Simulation summary

C_i near the interface of nitrided SiO$_{2}$ with polar-face 4H-SiC (0.6 Å into the amorphous SiO2 from interface 2, the C face, (000-1), of 4H-SiC against nitrided SiO2, bonded to 1 N + 1 O + 1 Si at charge +2, bonded to 1 N + 1 O + 2 Si at charge -2) was studied in r2SCAN (remark: one site in one model; includes a wider rearrangement of the stack; its depth differs with its charge; the same calculation in HSE06 missed its lab check), where its effective correlation energy U_eff at charge state +1 equals -0.67 eV and its effective correlation energy U_eff at charge state 0 equals 3.41 eV.
Within LAK on r²SCAN geometries, an O atom (bonded to 3 In and 1 Ga; 3.17 Å from the defect) at interstitial H (charge -1; as H on metal; nearest metals In at 1.8 Å, In at 2.1 Å, Ga at 2.7 Å, In at 3.2 Å and Ga at 3.4 Å) in amorphous In-Ga-O with In:Ga = 1:1 (remark: such values missed their lab check; a learned potential made the glass; usually not the lowest form at this charge; includes a lasting rearrangement of the glass) is found to have a C_Q(¹⁷O) of 2.26 MHz.
The reaction O-H* + O-SnCl3* → (O)2SnCl2* + HCl (later ligand exchange; following O-H* + SnCl4 → O-SnCl3* + HCl; the grafted Sn is bonded to one O and one OH of the surface) on hydroxylated (110) face of rutile SnO$_{2}$ with 4.7 terminal OH and 4.7 bridging OH per nm² (1.29 nm² slab cell) was studied in HSE06-D3(BJ)//r²SCAN+rVV10 (remark: r2SCAN+rVV10 missed its lab check on barriers; sensitive to the slab's thickness), where its activation energy barrier (E$_{a}$) equals 1.06 eV, its ΔE‡_rev (adsorbed products) equals 0.25 eV and its max(E$_{j}$ − E$_{i}$) over all states i and later states j of the reaction path, including the desorbed state equals 1.32 eV.
Within HSE06 on r²SCAN geometries, an In atom (bonded to 5 O; to 6 O without the defect; 2.52 Å from the defect) at an O vacancy (charge +2; the missing O was bonded to 1 In and 2 Ga; nearest metals Ga at 1.7 Å, Ga at 2.3 Å, In at 2.5 Å, Ga at 3.0 Å and Ga at 3.2 Å) in amorphous In-Ga-O with In:Ga = 1:5 (remark: such values missed their lab check, which had only other elements; a learned potential made the glass) is found to have a nuclear quadrupole interaction constant C_Q(¹¹⁵In) of 268 MHz.
The reaction N-H* + SiH3Me → N-SiH2Me* + H2 (first ligand exchange) on β-Si$_{3}$N$_{4}$(0001) slab with 6.0 NH$_{2}$ and 6.0 NH surface sites per nm² (periodic cell with a 1.50 nm² cross section) was studied in transition-state theory on rev-vdW-DF2//r²SCAN+rVV10 (remark: r2SCAN+rVV10 missed its lab check on barriers), where its log10 k for the surface reaction of the adsorbed reactant (k in s⁻¹, 300 °C) equals -0.4 and its log10 k for the surface reaction of the adsorbed reactant (k in s⁻¹, 400 °C) equals 1.3.
Within optB88-vdW//rev-vdW-DF2, SiH$_{3}$Cl adsorbed on Ni/Si-terminated NiSi(111) precovered with 1.9 ethylcyclopentadienyl groups per square nanometre (simulation cell of 1.54 nm² in the surface plane) (remark: the same calculation in rev-vdW-DF2 missed its lab check on clean surfaces; an adsorbed state may be short-lived) is found to have a chemisorption or physisorption energy (negative if bound) of -0.49 eV.
A hydroxyl's O at an O vacancy holding two H (charge +2) in amorphous In-Ga-Zn oxide (In:Ga:Zn = 1:1:2) was studied in r²SCAN ΔSCF (remark: a learned potential made the glass; without the cell's charged background, about 0.2 eV higher per unit of positive charge; some sites include a lasting rearrangement of the glass), where its O 1s core-level shift (CLS) averaged over 8 sites and referenced to the mean O binding energy in the defect-free film equals 1.65 eV, its O 1s BE shift vs. the defect-free film's O mean (lowest of 8 sites) equals 1.12 eV and its O 1s binding energy minus its mean over O atoms in the defect-free film, highest of 8 sites equals 1.98 eV.
the reaction SiH2Cl2* → SiHCl2* + H* on Si-terminated NbSi2(10-12) precovered with 16.3 F per nm² (1.53 nm² cell) was studied in RPBE//rev-vdW-DF2 (remark: the surface itself rearranges; the layer rearranges into a higher form than its reference, and a lower one may exist; an adsorbed state may be short-lived; the layer has a lower arrangement that the search missed; counts from the reactant's rearranged layer; may include a further rebuilding of the surface; no saddle, and the path may rise further; the top lies below the separated reactants or products), where its energy at the proposed path's maximum minus that of the non-interacting adsorbed products equals -0.37 eV.
Within r²SCAN+rVV10, a gain peak (mostly the O-H stretch of hydrogen-bonded OH bonded to Si) in the infrared difference spectrum (after less before, reacting groups only, field normal to the surface, 20 cm-1 line width) of the step O-MoOCl3* + NH3 → O-MoOCl2(NH2)* + HCl (earlier: MoOCl4 binds at O-H and loses Cl as HCl) on α-cristobalite SiO2(101) with 4.9 single silanols per nm² (1.6 nm² cell) (remark: such values missed their lab check in r2SCAN+rVV10; the product may have lower forms) is found to have a harmonic vibrational frequency of 3461 1/cm.
Within r²SCAN+rVV10//rev-vdW-DF2, CH$_{2}$CHCH on the Al/Cu-terminated η2-CuAl(001) surface, with a the longest and b the shortest cell axis (remark: the same calculation in rev-vdW-DF2 missed its lab check) is found to have a reaction energy of formation from gaseous CH$_{4}$ and gaseous H$_{2}$ of 3.11 eV.
An O atom (of a hydroxyl; neighbours Zn at 2.05 Å (which has 4 O), Zn at 2.15 Å (4 O), In at 2.30 Å (5 O); H at 0.970 Å; 0.97 Å from the defect) at interstitial H (charge -1; as a hydroxyl; nearest metals Zn at 2.6 Å, Zn at 2.7 Å, Ga at 2.7 Å, In at 2.8 Å and Ga at 2.9 Å) in amorphous phase of In-Ga-Zn-O with 1:3:2 cation stoichiometry was studied in r2SCAN (remark: such values missed their lab check; a learned potential made the glass; metals trap two of the electrons, and in HSE06 such forms are almost never as stable as charge +1), where its C_Q(¹⁷O) equals -5.18 MHz and its EFG tensor asymmetry equals 0.46.
gaseous Ru(acac)2(cod) (name: bis(acetylacetonato)(1,5-cyclooctadiene)ruthenium) was studied in r²SCAN-D4//ωB97X-D3(BJ) (remark: not checked against measurements), where its vertical ionization energy equals 6.44 eV, its adiabatic ionisation energy equals 6.20 eV, its adiabatic EA equals 0.79 eV and its VDE (anion) equals 2.09 eV.
Within DD-PBE0 on HSE06 geometries, a complex of a Mn-on-Ga substitution and an In-on-Ga substitution (MnGa–InGa) in wurtzite GaN (charge -1, spin 5/2, about Cs symmetry, nucleus: Ga with 4 N at 1.90 to 1.96 Å, 3.18 Å from the atom with the most spin, mean of 2 alike) (remark: the isotropic part lacks core polarization) is found to have a ⁶⁹Ga isotropic hyperfine coupling of 8.96 MHz and a b(⁶⁹Ga) (axial hf term, A∥ = a + 2b) of 0.54 MHz.
An O atom (bonded to 4 Zn; 3.54 Å from the defect) at an O vacancy (charge +2; the missing O was bonded to 1 In and 2 Zn; nearest metals In at 2.2 Å, Zn at 2.7 Å, Zn at 2.8 Å, Zn at 2.8 Å and Zn at 3.0 Å) in amorphous phase of In-Ga-Zn-O with 5:1:6 cation stoichiometry was studied in r2SCAN (remark: not checked against measurements; a learned potential made the glass; includes a lasting rearrangement of the glass; without the cell's charged background, about 0.2 eV higher per unit of positive charge; with the core hole its sign may differ), where its initial-state contribution to the O 1s binding energy shift from the average over O atoms in the defect-free film equals 0.05 eV and its initial-state O 1s core-level shift (CLS) from the same atom's binding energy in the pristine structure equals -0.02 eV.
Within r2SCAN, a Zn atom (bonded to 4 O at 1.89 to 2.08 Å) in amorphous Ga-Zn-O with Ga:Zn = 1:1 (sample 3, generated by quenching, no defect introduced) (remark: such values missed their lab check; a learned potential made the glass; the sign means little, as η is near 1) is found to have a QCC C_Q for Zn-67 of 18.2 MHz and an EFG tensor asymmetry of 0.95.
An O atom (bonded to 4 Zn at 1.96 to 2.03 Å) (the highest in coupling of 3 such) in amorphous Ga-Zn-O with Ga:Zn = 1:5 (sample 7, generated by quenching, no defect introduced) was studied in HSE06 on r²SCAN geometries (remark: such values missed their lab check; a learned potential made the glass), where its C_Q(¹⁷O) equals -2.39 MHz.
Si on S's site in Ge4SeS3 (space group P-1) (an ordered alloy, on the 2i site with 3 Ge neighbours at a mean 2.44 Å) was studied in HSE06, where its minimum Si–S interatomic distance in charge state +4 equals 2.39 Å, its Si off-site displacement, q = +4 equals 2.06 Å, its minimum Si–S interatomic distance in charge state +2 equals 2.24 Å, its Si off-site displacement, q = +2 equals 0.93 Å, its minimum Si–Se interatomic distance in charge state +1 equals 2.43 Å and its Si off-site displacement, q = +1 equals 0.82 Å.
Within LDA, Sn-substituted perovskite SrZrO$_{3}$ (4 Sn on Zr sites per 8 formula units) (one SQS supercell, lattice and ions fully relaxed) (remark: not checked against measurements) is found to have an energy of formation from the perovskites, 0.5 SrZrO$_{3}$ + 0.5 SrSnO$_{3}$ of -45.8 meV per formula unit.
An ordered monolayer of the thiol C11H25NS (R-SH → RS* + ½ H2, R = 11-aminoundecyl) on bare TiN(100) (4.48 molecules per nm², 2 per cell) was studied in optB88-vdW on rev-vdW-DF2 geometries (remark: not checked against measurements), where its SAM formation energy per molecule vs the unfunctionalized surface and gas-phase precursor (negative if exothermic) equals -2.62 eV.
Within r²SCAN+rVV10, the etch step (*N)(*O)2Si(NH2) + HF(g) → (*N)(*O)2SiF + NH3(g) (HF replacing NH2) on amorphous Si$_{2}$N$_{2}$O with 1.7 × 10¹⁴ NH$_{2}$/cm², 3.4 × 10¹⁴ OH/cm² and 3.4 × 10¹⁴ NH/cm² (at the silicon atom that originally has 1.63 and 1.64 Å Si-O bonds and 1.71 and 1.72 Å Si-N bonds, losing the 1.71 Å bond, 1.18 nm² per cell) (remark: one patch of a glass that a learned potential made; one site of one small amorphous model; the surface is metastable, as it has a lower form) is found to have a position of the slab's highest filled level prior to reaction, with the vacuum level set to zero of -5.58 eV, a lowest unoccupied level of the slab relative to the vacuum level before reaction of -1.15 eV, a Δμ$_{z}$ per cell (TS − initial surface, z pointing out of the surface) of 0.12 e Å and a TS Hirshfeld charge (reacting Si atom) of 0.55 e.
An O atom (bonded to 2 In and 1 Ga; 3.98 Å from the defect) at an O vacancy holding one H (charge +1; as H on metal; the missing O was bonded to 4 In; nearest metals In at 2.1 Å, In at 2.2 Å, In at 2.3 Å, In at 2.8 Å and In at 3.8 Å) in amorphous In-Ga-Zn oxide (In:Ga:Zn = 4:1:1) was studied in HSE06 on r²SCAN geometries (remark: such values missed their lab check; a learned potential made the glass), where its C_Q(¹⁷O) equals 5.54 MHz.
Nb_6/m-HfO$_{2}$($\bar{1}$11) with 2.3 terminal OH/nm² and 2.3 bridging OH/nm² (most stable configuration found, no reaction with the surface) was studied in rev-vdW-DF2 (remark: the same calculation in r2SCAN+rVV10 missed its lab check; rests on an intact structure that is metastable against reacting with the surface), where its binding energy per atom relative to isolated adatoms (positive = bound) equals 2.30 eV, its reaction energy for cluster(N) → cluster(N−1) + isolated adatom, all adsorbed equals 2.67 eV, its energy per atom relative to the bulk metal equals 2.06 eV, its dissociation energy into adsorbed 4-atom and 2-atom clusters equals 3.05 eV and its dissociation energy into adsorbed 3-atom and 3-atom clusters equals 3.84 eV.
acetic acid adsorbed on Si(111), with one OH on each top Si atom (molecularly adsorbed at 0.87 per nm²) was studied in r²SCAN+rVV10 (remark: an idealized termination), where its total Bader charge summed over the adsorbate atoms, net of nuclear charge equals 0.01 e and its E$_{vac}$(after adsorption) − E$_{vac}$(before adsorption) equals -0.23 eV.
the reaction Ni(iPr-dad)2* → Ni(iPr-dad)* + iPr-dad* on Ni(111) (iPr-dad: 1,4-diisopropyl-1,4-diazabutadiene) was studied in RPBE//rev-vdW-DF2 (remark: this method puts whole depositions too far uphill), where its ΔE$_{r}$ (each adsorbed species calculated separately) equals -1.09 eV.
interstitial H near the interface of GeO2 on Ge(111) (2.2 Å into the amorphous GeO2 from interface 1, bonded to 1 O at charge +1, bonded to 1 O at charge -1) was studied in HSE06 (remark: one site in one model), where its M$_{tot}$ (spin) for charge state +1 equals 0.00 μ_B, its nearest-neighbor distance of the H atom, to O, charge state +1 equals 1.023 Å and its IAO charge on the hydrogen atom (q = +1) equals 0.39 e.
Within harmonic transition-state theory on RPBE//rev-vdW-DF2, the reaction N2H4* → 2 NH2* on Mo(110) precovered with 12.5 CO per nm² (1.12 nm² cell) (remark: the reactant is unbound in this method, so this means little) is found to have a log10 of the forward rate constant in s⁻¹ at 200 °C of 0.7, a log10 of the forward rate constant in s⁻¹ at 300 °C of 3.0 and a log10 of the forward rate constant in s⁻¹ at 400 °C of 4.6.
Within rev-vdW-DF2, the reaction RuO4* → RuO3* + O* on Ru(0001) precovered with 5.9 CO per nm² (1.02 nm² cell) is found to have a ZPE correction to the forward barrier of -0.02 eV.
An O atom (bonded to 1 In and 2 Zn; 2.04 Å from the defect) at an O vacancy (charge +2; the missing O was bonded to 1 In and 3 Zn; nearest metals Zn at 2.0 Å, Zn at 2.5 Å, In at 2.5 Å, Zn at 2.9 Å and Zn at 3.2 Å) in low-density a-InGaZnO$_{4}$ (ρ = 4.75 g/cm³) was studied in HSE06 on r²SCAN geometries (remark: such values missed their lab check; a learned potential made the glass), where its C_Q(¹⁷O) equals 5.15 MHz.
Within RPBE//rev-vdW-DF2, cyclo[C(CH)CCCCH(O)]_ad → CHC(C)CH(O)CC_ad on the (100) surface of Ir (remark: not checked against measurements) is found to have a ΔE$_{r}$ (each adsorbed species calculated separately) of -0.22 eV.
Within PBEsol on r²SCAN geometries, an extra Mo atom in amorphous Zr2Al2O7 (charge +3, Fermi level at mid-gap, mean over cells' lowest sites) (remark: not checked against measurements; a learned potential made the glass) is found to have an insertion energy relative to bulk Mo of 0.92 eV.
the reaction SiH$_{2}$I$_{2}$* → SiHI$_{2}$* + H* on Si-terminated CoSi$_{2}$(111) precovered with 3.6 CO per nm² (simulation cell of 1.12 nm² in the surface plane) was studied in r²SCAN+rVV10//rev-vdW-DF2 (remark: the same calculation in rev-vdW-DF2 missed its lab check on clean surfaces' barriers), where its activation barrier relative to the adsorbed reactant equals 0.64 eV, its activation barrier for the back reaction starting from separately adsorbed products equals 1.44 eV and its transition-state level on the energy profile, with the gas-phase reactant as zero equals 0.07 eV.
the wet-etch step in which aqueous F⁻ breaks the Si-O bond of the SiO$_{2}$ cluster model SiF$_{3}$-OSi(OH)$_{3}$ (explicit solvation by 6 further H2O, 1 mol dm⁻³ etchant, by an associative mechanism) was studied in r²SCAN-D4/SMD//B3LYP-D4 (remark: this method missed its lab check; the change with temperature is unreliable), where its log10 of the Eyring rate constant per bond (s⁻¹) at 80 °C and 1 M etchant equals 8.7.